## monoclinic copper germanium sulphide, ε_biax = -1.5% in the (001) plane
PET-OMat-S (machine-learned potential) results
strain-induced change in total energy: 3.861 meV/atom
direction-averaged in-plane stress σip (positive for tension): -2.228 GPa

## C11b molybdenum digermanide, [001] axis strained uniaxially by -1.6%
SevenNet-0 (machine-learned potential) results
strain-induced change in total energy: 2.431 meV/atom
tension-positive uniaxial stress: -3.205 GPa

## RbK2ReO4 [I-4, tetragonal], ε_biax = -0.8% in the (001) plane
r²SCAN+rVV10 results
strain-induced change in total energy: 0.645 meV/atom
direction-averaged in-plane stress σip (positive for tension): -0.643 GPa

## Sc2InGaN4 [P2/m, monoclinic], ε_biax = +1.6% in the (001) plane
DFT (PBEsol) results
strain-induced change in total energy: 7.498 meV/atom
direction-averaged in-plane stress σip (positive for tension): 6.937 GPa

## Bi3S3O2 [I4/mmm, tetragonal], +2.4% biaxial strain parallel to (001), zero out-of-plane strain
rVV10 results
strain-induced change in total energy: 14.74 meV/atom
direction-averaged in-plane stress σip (positive for tension): 4.302 GPa

## InGaPAs [Pmm2, orthorhombic], [001] axis strained uniaxially by -3.6%
DFT-LDA results
strain-induced change in total energy: 6.437 meV/atom
tension-positive uniaxial stress: -2.314 GPa

## orthorhombic caesium lead bromide, [001] axis strained uniaxially by +0.8%
PET-OMat-S (machine-learned potential) results
strain-induced change in total energy: 0.092 meV/atom
tension-positive uniaxial stress: 0.089 GPa

## SrLa2S2F4 [I4/mmm, tetragonal], ε_biax = +0.5% in the (001) plane
PET-MAD-S 1.6 (machine-learned potential) results
strain-induced change in total energy: 0.406 meV/atom
direction-averaged in-plane stress σip (positive for tension): 0.710 GPa

## NaBiHf2O6 [R3, rhombohedral], under uniaxial strain of +3% in the [11-20] direction, other dimensions fixed
MACE-MPA-0 (machine-learned potential) results
strain-induced change in total energy: 8.321 meV/atom
tension-positive uniaxial stress: 6.146 GPa

## AgTlSe [Pnma, orthorhombic], -2.4% biaxial strain parallel to (010), zero out-of-plane strain
DFT (PBEsol) results
strain-induced change in total energy: 10.06 meV/atom
direction-averaged in-plane stress σip (positive for tension): -3.066 GPa

## CsCu2BiCl6 [R-3, rhombohedral], [0001] axis strained uniaxially by -2%
DFT (PBEsol) results
strain-induced change in total energy: 0.250 meV/atom
tension-positive uniaxial stress: -0.108 GPa

## ScIn3AlN5 [R3m, rhombohedral], [1-100] axis strained uniaxially by +3%
r²SCAN+D3(BJ) results
strain-induced change in total energy: 6.452 meV/atom
tension-positive uniaxial stress: 4.940 GPa

## ScAl3N4 [P3m1, trigonal], +1% biaxial strain parallel to (0001), zero out-of-plane strain
vdW-DF2 results
strain-induced change in total energy: 2.777 meV/atom
direction-averaged in-plane stress σip (positive for tension): 3.825 GPa

## Mg2ZnAs2 [P3m1], -2.25% biaxial strain in the (0001) plane
PET-MAD-S 1.6 (machine-learned potential) results
strain-induced change in total energy: 9.847 meV/atom
direction-averaged in-plane stress σip (positive for tension): -3.603 GPa

## B1 lead sulphide, +1.5% [110]/[001] shear strain
rev-vdW-DF2 results
strain-induced change in total energy: 0.387 meV/atom
τ: 0.303 GPa

## BaAl2Se2Te2 [Cccm], -2% uniaxial strain along [100]
r²SCAN+D4+SOC results
strain-induced change in total energy: 2.651 meV/atom
tension-positive uniaxial stress: -1.304 GPa

## orthorhombic tridymite (SiO2) [C2221], -0.5% biaxial strain in the (001) plane
DFT (PBEsol) results
strain-induced change in total energy: 0.138 meV/atom
direction-averaged in-plane stress σip (positive for tension): -0.300 GPa

## wurtzite ZnO [P63mc], +1% uniaxial strain along [11-20]
r2SCAN meta-GGA results
strain-induced change in total energy: 0.433 meV/atom
tension-positive uniaxial stress: 1.178 GPa

## In4GaP3As2 [R3m, rhombohedral], [11-20] axis strained uniaxially by -1.5%
r2SCAN meta-GGA results
strain-induced change in total energy: 1.669 meV/atom
tension-positive uniaxial stress: -1.395 GPa

## AgCu2PS4 [Pmn21, orthorhombic], ε_biax = +0.8% in the (001) plane
r2SCAN meta-GGA results
strain-induced change in total energy: 1.003 meV/atom
direction-averaged in-plane stress σip (positive for tension): 1.076 GPa

## NbPd4 [I4/m, tetragonal], ε_biax = -1% in the (001) plane
PET-OMat-S (machine-learned potential) results
strain-induced change in total energy: 1.516 meV/atom
direction-averaged in-plane stress σip (positive for tension): -1.617 GPa

## Mg2CdZn2O5 [R-3m, rhombohedral], [1-100] axis strained uniaxially by +0.75%
DFT (PBEsol) results
strain-induced change in total energy: 0.328 meV/atom
tension-positive uniaxial stress: 1.528 GPa

## anatase titanium(IV) oxide [I41/amd, tetragonal], [001] axis strained uniaxially by +1.6%
Buckingham (force field) results
strain-induced change in total energy: 1.474 meV/atom
tension-positive uniaxial stress: 2.587 GPa

## ScAuGe [F-43m, cubic], [111] axis strained uniaxially by -1.6%
r2SCAN meta-GGA results
strain-induced change in total energy: 2.646 meV/atom
tension-positive uniaxial stress: -2.552 GPa